{"formula": "AgHgAsS3", "sg": "Cc", "xc": "DFT (r2SCAN)", "remark": "signs depend on the cell's orientation", "electro-optic coefficient r13 [pm/V]": -14.7, "electro-optic coefficient r11 [pm/V]": -7.37, "electro-optic coefficient r51 [pm/V]": -7.23, "electro-optic coefficient r21 [pm/V]": 5.12, "electro-optic coefficient r53 [pm/V]": -5.10, "electro-optic coefficient r62 [pm/V]": 4.53}
{"formula": "Ba3Si6O9N4", "sg": "P3", "xc": "DFT (r2SCAN)", "remark": "signs depend on the cell's orientation", "electro-optic coefficient r51 [pm/V]": 0.33, "electro-optic coefficient r13 [pm/V]": -0.28, "electro-optic coefficient r22 [pm/V]": 0.19, "electro-optic coefficient r11 [pm/V]": 0.13, "electro-optic coefficient r41 [pm/V]": 0.06, "electro-optic coefficient r33 [pm/V]": 0.00}
{"formula": "trigonal Zn2SeS", "sg": "P3m1", "xc": "DFT (r2SCAN)", "remark": "signs depend on the cell's orientation", "electro-optic coefficient r33 [pm/V]": 2.23, "electro-optic coefficient r13 [pm/V]": -1.01, "electro-optic coefficient r51 [pm/V]": -0.97, "electro-optic coefficient r22 [pm/V]": 0.09}
{"formula": "CuAl3Se5", "sg": "P1", "xc": "DFT (r2SCAN)", "remark": "signs depend on the cell's orientation", "electro-optic coefficient r52 [pm/V]": 0.97, "electro-optic coefficient r61 [pm/V]": -0.86, "electro-optic coefficient r12 [pm/V]": -0.80, "electro-optic coefficient r22 [pm/V]": 0.54, "electro-optic coefficient r23 [pm/V]": 0.45, "electro-optic coefficient r13 [pm/V]": -0.44}